According to r2SCAN, LiNb2O5 in Cmcm has a calculated density of 4.52 g/cm³, an energy relative to competing phases of 49 meV atom⁻¹, a cohesive energy of the solid of 6.31 eV per atom and an electronic density of states at the Fermi level N(EF) of 0.14 per eV per atom.
At the r²SCAN+U level, LiV2O5 in Pmn21 shows a calculated density of 3.32 g/cm³ and an energy relative to competing phases of 52 meV atom⁻¹.